First-principles data

We ran r²SCAN+rVV10 on the (001) surface of Sb2TeS5 (space group Pmmn) (remark: perhaps lowered by a distortion) and found that its surface energy per unit area is 0.23 J m-2.
We ran r²SCAN on the Zr$_{4}$AlSnC$_{2}$ (10-11) surface (space group P-6m2, no. 187) and found that its surface energy per unit area is 1.84 J m-2.
When the InNbO$_{3}$ (311) surface (space group Fd-3m, no. 227) is calculated with r²SCAN, the surface energy per unit area is 0.78 J m-2.
We ran RPBE on the Mn$_{3}$Co$_{4}$Ge (114) surface (space group I4/mmm, no. 139) and found that its surface energy per unit area is 1.97 J m-2.
When the Y$_{4}$CdS$_{2}$ (011) surface (space group Cmcm, no. 63) is calculated with r²SCAN+rVV10, the surface energy per unit area is 1.24 J m-2.
We ran r²SCAN on the (103) surface of CaCu2Ge2 (space group I4/mmm) and found that its surface energy per unit area is 0.94 J m-2.
When the Sc$_{5}$Ir$_{3}$ (0001) surface (space group P6$_{3}$/mcm, no. 193) is calculated with r²SCAN, the surface energy per unit area is 1.25 J m-2.
We ran r²SCAN on the FeNiAs$_{4}$ (001) surface (space group P2$_{1}$/c, no. 14) and found that its surface energy per unit area is 0.82 J m-2.
When the (121) surface of Cd4BeTe5 (space group I-4) is calculated with r²SCAN, the surface energy per unit area is 0.40 J m-2.
When the MnFe$_{4}$Ga (1-11) surface (space group P-1, no. 2) is calculated with r²SCAN, the surface energy per unit area is 2.15 J m-2.
We ran r²SCAN on the (21-31) surface of TiNb3O6 (space group R-3) and found that its surface energy per unit area is 1.15 J m-2.
When the (110) surface of GaVO4 (space group I-4) is calculated with r²SCAN (remark: may be polar), the surface energy per unit area is 0.86 J m-2.
When the (001) surface of BaPd2As2 (space group I4/mmm) is calculated with r²SCAN, the surface energy per unit area is 0.90 J m-2.
When the Dy$_{3}$Cu$_{6}$Sn$_{5}$ (010) surface (space group Immm, no. 71) is calculated with r²SCAN+rVV10, the surface energy per unit area is 1.26 J m-2.
We ran r²SCAN+rVV10 on the K$_{2}$Sn$_{2}$Se$_{5}$ (11-1) surface (space group C2/c, no. 15) and found that its surface energy per unit area is 0.28 J m-2.
When the Ta$_{2}$Au (310) surface (space group P4$_{2}$/mnm, no. 136) is calculated with r²SCAN, the surface energy per unit area is 2.41 J m-2.
When the (201) surface of alpha-P4S3 (space group Pnma) is calculated with r²SCAN+rVV10, the surface energy per unit area is 0.15 J m-2.
When the (11-23) surface of NdAg3Te3 (space group R-3) is calculated with r²SCAN+rVV10, the surface energy per unit area is 0.39 J m-2.
We ran r²SCAN+rVV10 on the (20-21) surface of wurtzite InN (space group P63mc) and found that its surface energy per unit area is 1.92 J m-2.
We ran r²SCAN on the 2H-molybdenum ditelluride (0001) surface and found that its surface energy per unit area is 0.04 J m-2.
When the Dy$_{5}$Tl$_{3}$ (10-12) surface (space group P6$_{3}$/mcm, no. 193) is calculated with r²SCAN, the surface energy per unit area is 0.98 J m-2.
We ran r²SCAN on the (211) surface of Hf3Si (space group P42/n) and found that its surface energy per unit area is 2.19 J m-2.
We ran r²SCAN on the Mg$_{3}$RhSn (110) surface (space group Cmcm, no. 63) and found that its surface energy per unit area is 0.97 J m-2.
We ran r²SCAN on the (321) surface plane of dicobalt boride (Co$_{2}$B) (space group I4/mcm, no. 140) and found that its surface energy per unit area is 2.79 J m-2.